Calculated properties

formula; space group; system; theory; remark; result; observed
LiHg2GaSe4; I-4; -; DFT-PBEsol; -; "single-crystal elastic constant C13 36.98 GPa; single-crystal elastic constant C33 56.63 GPa; single-crystal elastic constant C44 19.55 GPa; νH 0.344; longitudinal sound velocity vl (polycrystalline) 3.179 km s⁻¹; shear sound speed (polycrystalline) 1.549 km s⁻¹"; -
trigonal CuLi2IrH6; P-3m1; -; DFT-PBEsol; -; "single-crystal elastic constant C13 0.67 GPa; single-crystal elastic constant C33 230.0 GPa; single-crystal elastic constant C44 0.83 GPa; νH 0.327"; -
tetragonal VNi2Ga; P4/mmm; -; DFT-r2SCAN; -; "single-crystal elastic constant C13 179.4 GPa; single-crystal elastic constant C33 239.7 GPa; single-crystal elastic constant C44 127.2 GPa; νH 0.335; longitudinal sound velocity vl (polycrystalline) 5.939 km s⁻¹; shear sound speed (polycrystalline) 2.956 km s⁻¹"; -
tetragonal ScMnPd6; P4/mmm; -; DFT (LDA); -; "single-crystal elastic constant C13 163.9 GPa; single-crystal elastic constant C33 254.6 GPa; single-crystal elastic constant C44 105.8 GPa; max. atomic spin moment ms 3.705 Bohr magnetons; E_MCA (positive: easy axis, negative: easy plane) -0.007 meV atom⁻¹; uniaxial magnetocrystalline anisotropy constant Ku (positive for easy axis) -0.081 MJ/m³"; -
trigonal VWS2Se2; P-3m1; -; r²SCAN+D3(BJ); -; "single-crystal elastic constant C13 9.81 GPa; single-crystal elastic constant C33 53.85 GPa; single-crystal elastic constant C44 14.29 GPa; max. atomic spin moment ms 0.965 Bohr magnetons; νH 0.229"; -
rhombohedral CrRuCo4Al2; R-3m; -; DFT-r2SCAN; -; "single-crystal elastic constant C13 105.3 GPa; single-crystal elastic constant C33 425.8 GPa; single-crystal elastic constant C44 93.31 GPa; max. atomic spin moment ms 1.964 Bohr magnetons; νH 0.283; longitudinal sound velocity vl (polycrystalline) 6.786 km s⁻¹"; -
tetragonal CdPtPd2; P4/mmm; -; DFT-r2SCAN; -; "single-crystal elastic constant C13 160.9 GPa; single-crystal elastic constant C33 198.7 GPa; single-crystal elastic constant C44 75.07 GPa; νH 0.384; longitudinal sound velocity vl (polycrystalline) 4.104 km s⁻¹; shear sound speed (polycrystalline) 1.781 km s⁻¹"; -
tetragonal ScMnPb; P4/nmm; -; DFT (LDA); -; "single-crystal elastic constant C13 67.76 GPa; single-crystal elastic constant C33 150.4 GPa; single-crystal elastic constant C44 21.85 GPa; max. atomic spin moment ms 2.173 Bohr magnetons; E_MCA (positive: easy axis, negative: easy plane) 1.064 meV atom⁻¹; uniaxial magnetocrystalline anisotropy constant Ku (positive for easy axis) 9.016 MJ/m³"; -
trigonal SrSn2Te3; P-3m1; -; DFT (LDA); -; "single-crystal elastic constant C13 37.20 GPa; single-crystal elastic constant C33 70.60 GPa; single-crystal elastic constant C44 44.79 GPa; νH 0.257; longitudinal sound velocity vl (polycrystalline) 3.717 km s⁻¹; shear sound speed (polycrystalline) 2.125 km s⁻¹"; -
CuGa2PS2; I-4m2; -; DFT-PBEsol; -; "single-crystal elastic constant C13 67.99 GPa; single-crystal elastic constant C33 121.2 GPa; single-crystal elastic constant C44 54.11 GPa; νH 0.293; longitudinal sound velocity vl (polycrystalline) 5.695 km s⁻¹; shear sound speed (polycrystalline) 3.081 km s⁻¹"; -
ScIrFeB2; I-4m2; -; DFT-r2SCAN; -; "single-crystal elastic constant C13 126.6 GPa; single-crystal elastic constant C33 376.2 GPa; single-crystal elastic constant C44 131.2 GPa; max. atomic spin moment ms 2.319 Bohr magnetons; νH 0.279; longitudinal sound velocity vl (polycrystalline) 6.431 km s⁻¹"; -
rhombohedral BeCd6Te7; R3; -; DFT-r2SCAN; -; "single-crystal elastic constant C13 27.68 GPa; single-crystal elastic constant C33 73.77 GPa; single-crystal elastic constant C44 14.38 GPa; νH 0.329; longitudinal sound velocity vl (polycrystalline) 3.383 km s⁻¹; shear sound speed (polycrystalline) 1.710 km s⁻¹"; -
tetragonal NbNO5; P4/nmm; -; DFT-PBEsol; -; "single-crystal elastic constant C13 79.07 GPa; single-crystal elastic constant C44 46.57 GPa; νH 0.291; longitudinal sound velocity vl (polycrystalline) 7.791 km s⁻¹; shear sound speed (polycrystalline) 4.228 km s⁻¹; Debye temperature from elastic constants 639.5 K"; -
tetragonal WMo2Ni; P4/mmm; -; DFT-PBEsol; -; "single-crystal elastic constant C13 251.5 GPa; single-crystal elastic constant C33 323.7 GPa; single-crystal elastic constant C44 154.0 GPa; νH 0.358; longitudinal sound velocity vl (polycrystalline) 5.526 km s⁻¹; shear sound speed (polycrystalline) 2.599 km s⁻¹"; -
hexagonal Os2B3; P6_3/mmc; -; DFT-r2SCAN; doubtful; single-crystal elastic constant C13 204.5 GPa; -
trigonal Cs2CeI6; P-3m1; -; DFT-PBEsol; -; "single-crystal elastic constant C13 5.20 GPa; single-crystal elastic constant C33 17.40 GPa; single-crystal elastic constant C44 1.71 GPa; νH 0.337; longitudinal sound velocity vl (polycrystalline) 1.802 km s⁻¹; shear sound speed (polycrystalline) 0.894 km s⁻¹"; -
tetragonal FeI4; I-42m; -; r²SCAN+D3(BJ); -; "single-crystal elastic constant C13 11.19 GPa; single-crystal elastic constant C33 15.75 GPa; single-crystal elastic constant C44 3.33 GPa; max. atomic spin moment ms 3.552 Bohr magnetons; νH 0.389"; -
SnSi4C5; R3m; -; DFT-PBEsol; -; "single-crystal elastic constant C13 60.71 GPa; single-crystal elastic constant C33 493.6 GPa; single-crystal elastic constant C44 121.4 GPa; νH 0.196; empirically predicted hardness HV 22.75 GPa; longitudinal sound velocity vl (polycrystalline) 9.696 km s⁻¹"; -
tetragonal Ni3Fe; I4/mmm; at the lattice parameters of Ni3Al; DFT-r2SCAN; -; "single-crystal elastic constant C13 176.3 GPa; single-crystal elastic constant C33 262.2 GPa; single-crystal elastic constant C44 144.5 GPa; max. atomic spin moment ms 3.146 Bohr magnetons; νH 0.301; longitudinal sound velocity vl (polycrystalline) 5.996 km s⁻¹"; unstrained Ni3Fe (Pm-3m): ordered moment 3 μB (for Fe, ordered alloy, approximate value, neutron scattering)
tetragonal Nb2Ga; I4/mmm; -; DFT-PBEsol; -; "single-crystal elastic constant C13 116.5 GPa; single-crystal elastic constant C33 292.0 GPa; single-crystal elastic constant C44 60.54 GPa; νH 0.321; longitudinal sound velocity vl (polycrystalline) 5.615 km s⁻¹; shear sound speed (polycrystalline) 2.881 km s⁻¹"; -
D022 vanadium trialuminide; -; -; DFT-PBEsol; -; "single-crystal elastic constant C13 49.41 GPa; single-crystal elastic constant C33 276.0 GPa; single-crystal elastic constant C44 107.3 GPa; νH 0.177; longitudinal sound velocity vl (polycrystalline) 8.388 km s⁻¹; shear sound speed (polycrystalline) 5.253 km s⁻¹"; -
rhombohedral CrMo2C2; R-3m; -; DFT-PBEsol; -; "single-crystal elastic constant C13 240.2 GPa; single-crystal elastic constant C33 424.8 GPa; single-crystal elastic constant C44 110.5 GPa; max. atomic spin moment ms 1.149 Bohr magnetons; νH 0.330; longitudinal sound velocity vl (polycrystalline) 7.195 km s⁻¹"; -
tetragonal TiPtAl2; P4/mmm; -; DFT-r2SCAN; -; "single-crystal elastic constant C13 134.3 GPa; single-crystal elastic constant C33 184.4 GPa; single-crystal elastic constant C44 115.7 GPa; νH 0.309; longitudinal sound velocity vl (polycrystalline) 5.453 km s⁻¹; shear sound speed (polycrystalline) 2.867 km s⁻¹"; -
trigonal CdZn5S5Se; P3m1; -; DFT-PBEsol; -; "single-crystal elastic constant C13 44.79 GPa; single-crystal elastic constant C33 139.8 GPa; single-crystal elastic constant C44 23.74 GPa; νH 0.323; longitudinal sound velocity vl (polycrystalline) 4.921 km s⁻¹; shear sound speed (polycrystalline) 2.515 km s⁻¹"; -
tetragonal Mn2Ru3Pt2Ni3; P4/mmm; -; DFT-PBEsol; -; "single-crystal elastic constant C13 158.3 GPa; single-crystal elastic constant C33 322.8 GPa; single-crystal elastic constant C44 158.5 GPa; max. atomic spin moment ms 2.710 Bohr magnetons; νH 0.246; longitudinal sound velocity vl (polycrystalline) 5.165 km s⁻¹"; -
tetragonal copper aluminum telluride; P4_2/m; -; DFT-r2SCAN; -; "single-crystal elastic constant C13 2.98 GPa; single-crystal elastic constant C33 30.53 GPa; single-crystal elastic constant C44 2.47 GPa; νH 0.281"; -
tetragonal ordered Ga0.2Al0.8As0.8Sb0.2; I-4m2; -; DFT-PBEsol; -; "single-crystal elastic constant C13 50.12 GPa; single-crystal elastic constant C33 100.3 GPa; single-crystal elastic constant C44 47.04 GPa; νH 0.267; empirically predicted hardness HV 5.591 GPa; longitudinal sound velocity vl (polycrystalline) 5.310 km s⁻¹"; -
trigonal LaZrNbO6; P-31c; at the lattice parameters of LaTiNbO6; DFT-PBEsol; -; "single-crystal elastic constant C13 134.3 GPa; single-crystal elastic constant C33 182.3 GPa; single-crystal elastic constant C44 64.87 GPa; νH 0.371; longitudinal sound velocity vl (polycrystalline) 6.545 km s⁻¹; shear sound speed (polycrystalline) 2.963 km s⁻¹"; -
trigonal TeAsI; P3m1; -; rev-vdW-DF2; -; "single-crystal elastic constant C13 12.93 GPa; single-crystal elastic constant C33 30.27 GPa; single-crystal elastic constant C44 12.69 GPa; νH 0.242"; -
CsSrBi; P4/nmm; at 3 GPa; DFT-PBEsol; -; "single-crystal elastic constant C13 21.15 GPa; single-crystal elastic constant C33 41.36 GPa; single-crystal elastic constant C44 1.53 GPa; νH 0.402"; -
tetragonal GdCoIn5; P4/mmm; -; DFT-PBEsol; -; "single-crystal elastic constant C13 48.71 GPa; single-crystal elastic constant C33 135.8 GPa; single-crystal elastic constant C44 37.96 GPa; max. atomic spin moment ms 6.998 Bohr magnetons; νH 0.268; longitudinal sound velocity vl (polycrystalline) 3.916 km s⁻¹"; -
rhombohedral GaBP2; R3m; -; vdW-DF3-opt2; -; "single-crystal elastic constant C13 47.88 GPa; single-crystal elastic constant C33 271.0 GPa; single-crystal elastic constant C44 66.26 GPa; νH 0.213; empirically predicted hardness HV 11.52 GPa; longitudinal sound velocity vl (polycrystalline) 7.490 km s⁻¹"; -